First-principles data

With WC, we obtain for RbK2Bi(11-20) surface (P-6m2) (6.2 Å thick) (remark: doubtful: it includes the strain energy of another functional's geometry) a γ_surf of 0.23 J/m^2.
Calculations on Pb substituting for Ga in SrIrGaO6 (P312) (1 in 6) with r2SCAN+SOC yield a D(E) averaged from about 0.4 eV below to about 0.4 eV above EF of 0.525 states/eV per atom.
Calculations on a neutral S vacancy (6-fold site) in Nb6SnS8 (P-3) (30-atom cell) with r2SCAN (remark: doubtful) yield a D(E) averaged from about 0.4 eV below to about 0.4 eV above EF of 0.227 states/eV per atom.
With PBEsol, we obtain for Ca at the Mg position (next to 2 Cu, 2 La and 8 Mg) in Mg4LaCu (P-62m) (1 out of 24) a D(E) averaged from about 0.4 eV below to about 0.4 eV above EF of 0.653 states/eV per atom.
Calculations on SrCaMg4O6 (C2) with HSE06 yield a theoretical density of 3.849 g cm⁻³, an average nearest-neighbour interatomic distance of 2.106 Å, an a-axis lattice constant of 5.486 Å, a b lattice parameter of 9.754 Å, a c-axis lattice parameter of 5.440 Å and a conventional-cell β of 107.9 deg.
Calculations on TaMn2Si (Fm-3m) with HSE06 yield a spin polarization near the Fermi level of -99.88 %.
With PBEsol, we obtain for Zr at the Ta position in ScSiGeTaO8 (I-4m2) (1 out of 4) a substitutional energy of 0.44 eV.
With BEEF-vdW, we obtain for BaSr2Lu4O9 (R32) a computed Eg of 3.41 eV.
Calculations on Ru3PtNi2(100) surface (Pmma) (3.7 Å thick) with HSEsol yield a computed Eg of 0.00 eV.
Calculations on ordered NbTe0.5Se2.5 (Pm) with HSE06+D3(BJ) (remark: doubtful: it includes the strain energy of another functional's geometry) yield a heat of formation of -0.69 eV atom⁻¹.
With revM06, we obtain for Sc at the Ti position in tetragonal perovskite BaTiO3 (1 out of 8) (remark: doubtful) a total spin magnetic moment of the cell of 0.500 μB and a max. atomic spin moment ms of 0.087 μB.
Calculations on Mo substituting for Ti (site 1 of 6) in Ti2CN (P3m1) (1 in 24) with HSE06 (remark: doubtful) yield a substitutional energy of 2.83 eV.